Computed values

- TiNi2Zn (P4/mmm): r²SCAN+rVV10 V/N 12.4 Å3/atom
- Mg3IrO6 (R-3): r2SCAN meta-GGA V/N 10.8 Å3/atom
- Nb2Co2GaP (I-42d): r2SCAN meta-GGA V/N 14.6 Å3/atom
- LaAu2ZnSn (P4/nmm): r2SCAN meta-GGA V/N 22.7 Å3/atom